rhombohedral SnSe2 [R-3m] was studied in r2SCAN and r2SCAN+rVV10, where its ω_LO,max equals 260 cm⁻¹. Within PBEsol+U, monoclinic SrIrO4 [C2/c] is found to have an ω_LO,max of 731 cm⁻¹. rhombohedral Ca3Gd4O9 [R3] was studied in r2SCAN and HSE06, where its ω_LO,max equals 644 cm⁻¹. Within r2SCAN and PBEsol, orthorhombic GdScS3 [Pnma] is found to have an ω_LO,max of 377 cm⁻¹.